Computed values

- geikielite (MgO3Ti) (space group R-3): the study of doping limits (r2SCAN, against HSE06's band edges) n-type doping limit below the conduction-band bottom 0.32 eV, p-type doping limit above the valence-band top 2.06 eV
- Br2P2S3SeZn8 (space group P1): the study of doping limits (r2SCAN, against HSE06's band edges) n-type doping limit below the conduction-band bottom 1.14 eV, p-type doping limit above the valence-band top 1.00 eV, lower doping limit 1.00 eV
- Ag2Ga3Mg2NaS8 (space group P-4): the study of doping limits (r2SCAN, against HSE06's band edges) n-type doping limit below the conduction-band bottom 0.98 eV, p-type doping limit above the valence-band top 1.07 eV, lower doping limit 0.98 eV
- GaRb2Sb2 (space group Pnma): the study of doping limits (r2SCAN+rVV10, against HSE06's band edges) n-type doping limit below the conduction-band bottom -0.26 eV, p-type doping limit above the valence-band top -0.44 eV